{"compound": "Au2GeSSe2", "space_group": "Imm2", "method": "DFT (PBEsol)", "ΔEf [eV per atom]": -0.02}
{"compound": "RbLiTeBr6", "space_group": "P312", "method": "DFT (PBEsol)", "elastic stiffness constant C33 [GPa]": 11.74, "elastic stiffness constant C44 [GPa]": 5.25, "νH": 0.317, "polycrystalline P-wave velocity [km s⁻¹]": 2.193, "shear sound speed (polycrystalline) [km s⁻¹]": 1.135, "θD from elastic constants [K]": 114.9}
{"compound": "MnPtCl6 (manganese platinum chloride)", "space_group": "R-3", "method": "LDA+U", "net magnetization [Bohr magnetons per atom]": 0.00}
{"compound": "intermetallic TaRu2Cu", "space_group": "Fm-3m", "method": "BEEF-vdW", "elastic stiffness constant C44 [GPa]": 117.5, "νH": 0.347, "polycrystalline P-wave velocity [km s⁻¹]": 5.046, "shear sound speed (polycrystalline) [km s⁻¹]": 2.441, "θD from elastic constants [K]": 334.0}
{"compound": "CuHg2InTeS3", "space_group": "P1", "system": "in the unit cell of CuHg2GaTeS3", "method": "hybrid DFT (HSE06)", "computed smallest direct gap [eV]": 0.774}
{"compound": "WCu2Ag", "space_group": "P4/mmm", "method": "hybrid DFT (HSE06)", "computed electronic band gap [eV]": 0.00}
{"compound": "AlGa3Se4F4", "space_group": "P3m1", "method": "HSE06+D3(BJ)", "elastic stiffness constant C33 [GPa]": 36.22, "elastic stiffness constant C44 [GPa]": 11.37, "νH": 0.262}
{"compound": "B2NP", "space_group": "P-4m2", "system": "-1% equibiaxial strain in (001)", "method": "PET-OMat-S (machine-learned potential)", "direction-averaged lattice contribution to the thermal conductivity at 300 K [W/mK]": 123.4, "300 K lattice thermal conductivity (LTC) transverse to the c axis [W/mK]": 129.1, "κph ∥ c at 300 K [W/mK]": 112.0, "lattice thermal conductivity (κxx + κyy + κzz)/3 at 300 K with one isotope per element [W/mK]": 130.6}
{"compound": "PtAg3", "space_group": "Pm-3m", "system": "at 8 GPa", "method": "vdW-DF2", "average volume per atom [Å³ per atom]": 17.9}
{"compound": "BaSr3Zn2", "space_group": "P4mm", "system": "-1% uniaxial strain along [001]", "method": "hybrid DFT (HSE06)", "remark": "without LO-TO splitting", "top zone-centre optical mode [cm⁻¹]": 109}
{"compound": "Cd2Zn3S2Te3", "space_group": "R3m", "system": "+2.4% equibiaxial strain in (0001)", "method": "PET-OMat-S+D3(BJ) (machine-learned potential)", "lowest zone-centre optic mode frequency (negative when imaginary) [cm⁻¹]": 24.20}
{"compound": "intermetallic HfMoZn4", "space_group": "F-43m", "method": "PBEsol+DMFT", "highest long-lived on-site d-electron moment in the paramagnetic (PM) phase [μ_B]": 0.244, "max. d-shell μ_inst [μ_B]": 1.786, "mass enhancement factor": 1.131}